First-principles data

[r²SCAN+rVV10] Au1 Br2 Se6 (space group P-1, no. 2): energy of formation = -0.06 eV per atom
[r²SCAN] Ag2 Au1 Ba5 (space group C2/c, no. 15): energy of formation = -0.32 eV per atom
[r²SCAN] F3 K2 Mo1 Na1 O3 (space group P42nm, no. 102): energy of formation = -2.60 eV per atom
[r²SCAN] Ag2 Mg1 Zn2 (space group P4/mbm, no. 127): energy of formation = -0.07 eV per atom
[r²SCAN+rVV10] Ag1 Rh4 Te8 (space group F-43m, no. 216): energy of formation = -0.37 eV per atom
[r²SCAN+rVV10] Br10 Cs4 Sn3 (space group I4/mmm, no. 139): energy of formation = -1.43 eV per atom
[r²SCAN] Al11 Ru1 Sr1 (space group C2/m, no. 12): energy of formation = -0.24 eV per atom
[r²SCAN] Th4PdPt3 (space group Pmm2): energy of formation = -1.17 eV per atom
[r²SCAN] Ge1 La2 Rh1 (space group Amm2, no. 38): energy of formation = -0.85 eV per atom
[r²SCAN+rVV10] La6IrSe3S2 (space group C2/m): energy of formation = -2.09 eV per atom
[r²SCAN] K2 S4 Zn3 (space group Ibam, no. 72): energy of formation = -1.15 eV per atom
[r²SCAN] Bi1 Ce1 Pd6 (space group P4/mmm, no. 123): energy of formation = -0.52 eV per atom